First-principles data

Ga6N4PAs (No. 156), Sn replacing Ga (SnGa) (site 5 of 6), 1/18 substitution
functional: r2SCAN
substitution energy: 1.8 eV

Mg5P8 (C2/m), Be substituting for Mg (site 3 of 3), 1 in 20
functional: LAK
remark: doubtful: it includes the strain energy of another functional's geometry
substitution energy: 2.1 eV

SnCa2O4 (No. 55), P replacing Sn (PSn), 1/4 substitution
functional: PBEsol
substitution energy: 1.3 eV

Ag2BaGeSe4 (No. 23), Bi replacing Se (BiSe), 1/16 substitution
functional: r2SCAN+rVV10+SOC
remark: doubtful: it includes the strain energy of another functional's geometry
substitution energy: 2.1 eV

Pd4Ga3Ge (R3), Li substituting for Ga, 1 in 12
functional: PBEsol
substitution energy: -0.4 eV

Al5As4Sb (Cm), S substituting for As (site 2 of 2), 1 in 12
functional: HSE06
remark: doubtful: it includes the strain energy of another functional's geometry
substitution energy: 0.7 eV

ZrCuKSe3 (No. 63), As replacing Se (AsSe) (3-fold site), 1/18 substitution
functional: SOGGA
remark: doubtful: it includes the strain energy of another functional's geometry
substitution energy: 1.8 eV

Sb2Se2Te (R3m), P substituting for Sb (next to 3 Se and 3 Te), 1 in 14
functional: rev-vdW-DF2
remark: doubtful: it includes the strain energy of another functional's geometry
substitution energy: 0.8 eV

chalcopyrite MgSiP2, In replacing Mg (InMg), 1/10 substitution
functional: r2SCAN
substitution energy: 1.9 eV

KNbO3 (Amm2), Na substituting for K, 1 in 6
functional: LDA
remark: doubtful: it includes the strain energy of another functional's geometry
substitution energy: 0.6 eV

hexagonal Sb2Te, P replacing Sb (PSb) (site 2 of 3), 1/24 substitution
functional: r2SCAN
remark: doubtful: it includes the strain energy of another functional's geometry
substitution energy: 0.8 eV

Cu2Au3Ge (No. 123), Sb replacing Ge (SbGe), 1/4 substitution
functional: r2SCAN-L
remark: doubtful: it includes the strain energy of another functional's geometry
substitution energy: 0.0 eV

TiSc2SrO6 (No. 31), K replacing Sr (KSr), 1/4 substitution
functional: PBEsol
substitution energy: 4.4 eV

Bi2CdK2Rb2 (No. 166), Hg replacing Cd (HgCd), 1/4 substitution
functional: PET-MAD-S 1.6 (machine-learned potential)
substitution energy: -0.1 eV

Ti2WZr2C5 (No. 160), P replacing C (PC) (next to 3 Ti and 3 W), 1/20 substitution
functional: HSE06
substitution energy: -0.1 eV

Ga4In3P4As3 (No. 160), Sb replacing P (SbP) (next to 4 In), 1/12 substitution
functional: PBEsol
remark: doubtful: it relaxed to a cell whose proportions differ from the given one's by over 8%
substitution energy: 0.8 eV

YbCsCl3 (No. 166), Ba replacing Cs (BaCs), 1/7 substitution
functional: r2SCAN+D4
substitution energy: 2.0 eV

AlGa3In3P7 (No. 160), Cd replacing In (CdIn) (site 3 of 3), 1/9 substitution
functional: PBEsol
remark: doubtful: it relaxed to a cell whose proportions differ from the given one's by over 8%
substitution energy: 0.9 eV

AlGa2BP4 (No. 156), Se replacing P (SeP) (next to 1 Al and 3 Ga), 1/16 substitution
functional: LDA
remark: doubtful: it includes the strain energy of another functional's geometry
substitution energy: 0.5 eV

L12 SnPd3, Ti replacing Sn (TiSn), 1/8 substitution
functional: HSE06
remark: doubtful: it includes the strain energy of another functional's geometry
substitution energy: -0.4 eV

Mo3Co3Al2 (R32), Zn substituting for Al, 1 in 8
functional: HSE06
substitution energy: 0.8 eV

Ag2Cu (P3m1), Li substituting for Ag (site 6 of 6), 1 in 24
functional: vdW-DF2
remark: doubtful: it includes the strain energy of another functional's geometry
substitution energy: -0.9 eV

InTi3N (No. 166), Se replacing N (SeN), 1/7 substitution
functional: SevenNet-l3i5 (machine-learned potential)
substitution energy: 2.7 eV

SnPd6Mn2 (No. 2), Ti replacing Mn (TiMn), 1/8 substitution
functional: PBEsol
substitution energy: -1.5 eV

PdHfSb (No. 62), Cd replacing Sb (CdSb), 1/8 substitution
functional: TM
remark: doubtful: it includes the strain energy of another functional's geometry
substitution energy: 1.2 eV

Al5Ti (No. 12), Ga replacing Al (GaAl) (site 1 of 3), 1/30 substitution
functional: PBEsol
substitution energy: 0.0 eV

FeSeO3F (No. 14), N replacing O (NO) (site 1 of 3), 1/24 substitution
functional: PBEsol
remark: not the ground state
substitution energy: 3.5 eV

Ni2ScB (No. 153), Fe replacing Ni (FeNi), 1/18 substitution
functional: HSE06
remark: doubtful: it includes the strain energy of another functional's geometry
substitution energy: 2.3 eV

Li3NbO4 (I-43m), Zn substituting for Nb, 1 in 4
functional: HSE06
substitution energy: 12.2 eV

YClBr2 (No. 12), Te replacing Br (TeBr), 1/16 substitution
functional: SevenNet-l3i5 (machine-learned potential)
remark: doubtful: it includes the strain energy of another functional's geometry
substitution energy: 2.5 eV

SnGaMg5 (No. 123), Al replacing Ga (AlGa), 1/8 substitution
functional: vdW-DF2
remark: doubtful: it includes the strain energy of another functional's geometry
substitution energy: 0.2 eV

Al3Pt12Nb (No. 123), In replacing Al (InAl) (site 2 of 2), 1/6 substitution
functional: PET-OMAD-S (machine-learned potential)
substitution energy: 1.4 eV